1. amorphous InGaZnO4, O atom (bonded to 2 In and 1 Ga; 2.75 Å from the defect) at interstitial H (charge +1; as a hydroxyl; nearest metals In at 2.6 Å, In at 2.6 Å, In at 2.8 Å, Ga at 3.3 Å and In at 3.3 Å): r2SCAN (remark: such values missed their lab check; a learned potential made the glass; the sign means little, as η is near 1) C_Q(¹⁷O) 3.72 MHz, asymmetry ηQ of the quadrupole coupling tensor 0.95